Calculated properties

At the HSE06 on r2SCAN geometries level, an O atom (bonded to 3 In and 1 Zn at 1.99 to 2.27 Å) in a-InGaZnO (In:Ga:Zn = 3:1:1) (undefected host, quenched structure no. 4) (remark: such values missed their lab check; a learned potential made the glass) shows a ¹⁷O NMR quadrupolar coupling parameter C_Q of -3.27 MHz.

According to ωB97M-V//ωB97X-D3(BJ), the gas-phase dipolar dissociation e⁻ + MoH(CO)4 → MoH(CO)3⁻ + CO⁺ + e⁻ (remark: not checked against measurements; unsure, as CCSD(T) disagrees) has a thermochemical threshold at 0 K of 12.84 eV.

According to HSE, Rh on Ga's site in β-Ga2O3 (space group C2/m) (on the 4i site with 6 O neighbours at a mean 2.00 Å) has a zero-phonon transition energy for electron capture by the q = +1 defect of 2.69 eV, a Franck–Condon shift for electron capture at charge +1 of 0.80 eV, an average phonon energy ⟨ħω⟩ for electron trapping at a defect of charge +1 of 83 meV, a lower-bound Huang-Rhys factor for capture of an electron by the defect with charge +1 of 9.7, a classical ΔEb for nonradiative electron capture at charge +1 of 1.11 eV and a vertical emission energy for radiative electron capture by the +1 state of 1.89 eV.

According to r²SCAN, H-doped ZnO (P63mc, 6.25% of O sites substituted, 2.6×10²¹ cm⁻³) (neutral dopants in a periodic supercell, lattice constants fixed at the undoped r2SCAN values, 3m site symmetry, without SOC) (remark: not checked against measurements; another form is close in energy, and other methods may prefer it) has a change in energy with doping of the lowest level arising from valence band edge splitting of -0.563 eV, a spectral weight of the lowest sublevel of the split valence band edge of 8 %, a doping-induced shift of the second-lowest sublevel of the split valence band edge of -0.048 eV and a spectral weight of the second-lowest sublevel of the split valence band edge of 77 %.

At the rev-vdW-DF2 level, the surface reaction HCHO(ads) → HCO(ads) + H(ads) on ScSi(010) with mixed Sc/Si termination (c < a < b) shows a dTS(C-H), breaking bond of 1.92 Å, a TS imaginary mode frequency with a frozen slab (absolute value) of 674 cm-1, a net charge on the adsorbate at the saddle point (Bader partitioning) of -1.30 e and a zero-point energy correction to the forward activation energy of -0.19 eV.

According to scalar-relativistic ωB97M-V, the isolated neutral Br–Mo diatomic system (lowest-energy electronic solution found, vs. two non-interacting atoms) (remark: not checked against measurements) has a potential energy of interaction with the atoms 0.7 Å apart of 702.8 eV, a potential energy of interaction with the atoms 0.8 Å apart of 438.2 eV, a potential energy of interaction with the atoms 0.9 Å apart of 281.3 eV, a potential energy of interaction with the atoms 1 Å apart of 182.5 eV, a potential energy of interaction with the atoms 1.1 Å apart of 118.8 eV and a potential energy of interaction with the atoms 1.2 Å apart of 77.38 eV.

According to r²SCAN, Gd-doped tetragonal (P42/nmc) HfO2 with Gd on 6.25% of cation sites and compensating vacancies on 1.56% of O sites (Hf30Gd2O63 SQS supercell, one configuration, matched to the polar phase's (111) plane at -1% biaxial strain, own lowest-energy orientation) (remark: the same calculation in r2SCAN+rVV10 missed its lab check; the tetragonal cell is distorted, and is tetragonal only on average) has an εr^S (static, mean) of 33.1, a static relative permittivity perpendicular to the film plane, strain held fixed, 4-fold axis inclined about 55° to the normal of 28.2, a minimum principal static dielectric constant (clamped, constant strain) of 21.2, an intermediate principal low-frequency dielectric constant at constant strain, ionic plus electronic of 32.0 and a largest principal static relative permittivity ε^S of 46.1.

At the rev-vdW-DF2 level, the transfer of one oxygen atom from O3* to the surface, leaving O2*, on Ru(0001) initially covered with 1.3 EtCp groups/nm² (cell cross-section 1.59 nm^2) (remark: this method missed its lab check on clean surfaces' barriers; no saddle, as the path falls straight to the products; a reactant or product has no intact minimum; further bonds break past the saddle) shows a highest energy on the proposed pathway, relative to the vapor-phase reactant of -3.63 eV.